{"formula": "α-quartz silicon dioxide", "sg": "P3221, no. 154", "case": "B atom occupying a Si lattice site adjacent to the F interstitial (B(Si)–F(i)), charge -1, spin 1/2, about C1 symmetry, nucleus: F with 1 Si at 1.64 Å, part of the defect, 2.36 Å from the atom with the most spin", "xc": "PBEsol on HSE06 geometries", "remark": "in a test radical the isotropic part was over 25% off the all-electron value", "a_iso(¹⁹F) [MHz]": 1.49, "axial component b of the fluorine-19 hyperfine interaction (A∥ = a_iso + 2b) [MHz]": 14.5}
{"formula": "IGZO (InGaZnO4)", "sg": "P2/m, no. 10", "case": "F interstitial adjacent to the H interstitial (F(i)–H(i)), Ga and Zn ordered in rows, charge +1, spin 1/2, about C1 symmetry, nucleus: F with 2 Zn at 1.96 to 1.99 Å, 1 Ga at 2.02 Å and 1 H at 2.08 Å, part of the defect, 4.31 Å from the atom with the most spin", "xc": "DD-PBE0 on HSE06 geometries", "remark": "a lower, rearranged state exists", "a_iso(¹⁹F) [MHz]": 32.3, "axial component b of the fluorine-19 hyperfine interaction (A∥ = a_iso + 2b) [MHz]": 27.2, "local spin population from Voronoi analysis [electrons]": 0.012}
{"formula": "monoclinic hafnia", "sg": "P21/c, no. 14", "case": "C atom occupying an O lattice site adjacent to the F interstitial (C(O)–F(i)), charge 0, spin 1/2, on the O site with 3 Hf at a mean 2.08 Å, about C1 symmetry, nucleus: F with 3 Hf at 2.17 to 2.45 Å and 1 O at 2.48 Å, part of the defect, 2.53 Å from the atom with the most spin", "xc": "r2SCAN on HSE06 geometries", "remark": "a lower, rearranged state exists; in a test radical the isotropic part was over 25% off the all-electron value", "a_iso(¹⁹F) [MHz]": 150, "axial component b of the fluorine-19 hyperfine interaction (A∥ = a_iso + 2b) [MHz]": 36.4}
{"formula": "zinc-blende SiGe", "case": "Ge vacancy adjacent to the F interstitial (V(Ge)–F(i)), an ordered alloy, charge -2, spin 1/2, about Cs symmetry, nucleus: F with 1 Si at 1.62 Å, part of the defect, 2.77 Å from the atom with the most spin", "xc": "r2SCAN on HSE06 geometries", "remark": "rough, as it's sensitive to the k-mesh; in a test radical the isotropic part was over 25% off the all-electron value", "a_iso(¹⁹F) [MHz]": 25.7, "axial component b of the fluorine-19 hyperfine interaction (A∥ = a_iso + 2b) [MHz]": 12.4}
{"formula": "alpha-aluminum oxide", "sg": "R-3c, no. 167", "case": "F atom occupying an O lattice site adjacent to an Al vacancy (F(O)–V(Al)), charge -1, spin 1/2, about C1 symmetry, nucleus: F with 3 Al at 1.84 to 2.05 Å, part of the defect, 3.1 Å from the atom with the most spin", "xc": "HSE", "remark": "in a test radical the isotropic part was over 25% off the all-electron value", "a_iso(¹⁹F) [MHz]": -1.29, "axial component b of the fluorine-19 hyperfine interaction (A∥ = a_iso + 2b) [MHz]": 3.53}
{"formula": "silicon (Si)", "case": "Au on a lattice site adjacent to the F interstitial (Au(Si)–F(i)), charge 0, spin 1, about Cs symmetry, nucleus: F with 1 Si at 1.62 Å, part of the defect, 3.01 Å from the atom with the most spin", "xc": "PBEsol on HSE06 geometries", "remark": "the ground state is unsure; in a test radical the isotropic part was over 25% off the all-electron value", "a_iso(¹⁹F) [MHz]": -2.80, "axial component b of the fluorine-19 hyperfine interaction (A∥ = a_iso + 2b) [MHz]": -0.41}